Al2Zr9Sc (space group P4/mmm, no. 123), neutral aluminum self-interstitial, 24-atom cell by r²SCAN => density of states within about 0.4 eV of the Fermi energy 0.940 states/eV per atom
MgLiFrTe2 (space group I-4m2, no. 119), neutral lithium-site vacancy, 25-atom cell, from the pure elements by MS1 (remark: doubtful: it includes the strain energy of another functional's geometry) => E_f 2.91 eV
SrLaPSe (space group R3m), neutral Se-on-P antisite, 28-atom cell by HSE06 => calculated maximum bandgap in the neighbourhood of the Fermi energy 1.565 eV, calculated energy separation between the highest filled and lowest empty states 0.000 eV
(100)-oriented K3F2Br surface (space group Immm, no. 71), 12.8 Å film by HSE12 => electron affinity χ 0.93 eV
YInSe3 (space group Cm) by B1WC => calculated band gap 1.37 eV
(11-20)-oriented In4HgAs4Se surface (space group R3m, no. 160), 4.3 Å film by AM05 => valence band maximum below the vacuum level 5.17 eV
(110)-oriented GaRu5Ti4 surface (space group P4/mmm, no. 123), 6.5 Å film by GGA-PBEsol => work function 4.69 eV
ordered Hf1.5Zr0.5CN (space group C2/m, no. 12), neutral carbon-site vacancy, 32-atom cell by HSE06 => density of states within about 0.4 eV of the Fermi energy 0.203 states/eV per atom
Co2TaB4 (space group Immm, no. 71) by PBEsol+DMFT => largest persistent d-electron local moment in the paramagnet 0.101 Bohr magnetons, maximum equal-time d-shell moment 1.413 Bohr magnetons
Al2In4P2Sb3As (space group Pm, no. 6) by r²SCAN => average nearest-neighbor distance around As (CN = 4) 2.634 Å, average nearest-neighbor distance around Sb (CN = 4) 2.756 Å
FeTlKRbO4 (space group I-4, no. 82) by GGA-PBEsol (remark: not the ground state; doubtful: two programs disagree under PBEsol) => maximum zone-centre vibrational frequency of the computational cell 562.0 cm⁻¹
CdPb2SeTe2 (space group C2/m, no. 12), neutral lead-site vacancy (next to 1 Se and 5 Te), 36-atom cell, from the pure elements by r2SCAN+rVV10 (remark: doubtful) => E_f 2.02 eV
Mg2ZnN2 (space group I4/mmm), (110) surface, 8.8 Å film by rev-vdW-DF2 => valence band maximum below the vacuum level 4.56 eV
BiInSb2Te6 (space group Cm) by rVV10 => density of states within about 0.4 eV of the Fermi energy 0.214 states/eV per atom
ordered Ba3Al1.5Ga0.5GeSi (space group P1, no. 1) by GGA-PBEsol => mean atomic volume 30.6 Å^3/atom
CuEuSb (space group P63/mmc, no. 194), neutral antimony antisite on the copper site, 24-atom cell by HSE06 => spin polarization around the Fermi energy 48.74 %, net μ_spin per cell 56.13 Bohr magnetons, maximum spin magnetic moment on a single atom 6.973 Bohr magnetons